formula & case & method & remark & N 1s binding energy shift vs. N bound to 2 C and Hf in gaseous TEMAH [eV] & N 1s core-level shift in the initial-state approximation, referenced to N bonded to 2 C and one Hf in the free Hf(NEtMe)4 molecule [eV] & N 1s final-state shift vs. N bonded to 2 C and Hf in TEMAHf vapor [eV] \\
\hline
amorphous SiO$_{2}$ surface at a coverage of 4.1 OH per nm² & N atom (in C3H8HfN; bonded to 2 C and Hf) of the adsorbed product of the step O-H* + (O)2Hf(NEtMe)2* → (O)3Hf(NEtMe)* + HNEtMe (earlier: Hf(NEtMe)4 binds at O-H and loses NEtMe as HNEtMe, then the grafted group loses NEtMe as HNEtMe to another O-H), adsorbed at an areal density of 0.69/nm² & r²SCAN ΔSCF on r²SCAN+rVV10 geometries & not checked against measurements; one small patch, and a learned potential made the glass; the surface is metastable, as it has a lower form; the product may have lower forms & 0.92 & 1.34 & -0.42 \\